DFT results

When a-Ge9As15Te56S20 is calculated with r2SCAN+rVV10 (remark: a learned potential made the glass; this method failed its lab check; its conductivities tend to be low), the Allen-Feldman thermal conductivity (600 K) is 0.131 W/(m K).
We ran r2SCAN+rVV10 on amorphous 34.2Al2O3-65.8TiO2 (mol%) (remark: a learned potential made the glass; this method failed its lab check; its conductivities tend to be low) and found that its Allen-Feldman thermal conductivity (600 K) is 1.62 W/(m K).
We ran r2SCAN+rVV10 on amorphous 78.8SiO2-18.2Na2O-3B2O3 (mol%) (remark: a learned potential made the glass; this method failed its lab check; its conductivities tend to be low) and found that its Allen-Feldman thermal conductivity (600 K) is 0.972 W/(m K).
We ran r2SCAN+rVV10 on a-Al0.95Si0.05O1.053N0.315 (remark: a learned potential made the glass; this method failed its lab check; its conductivities tend to be low) and found that its Allen-Feldman thermal conductivity (600 K) is 1.88 W/(m K).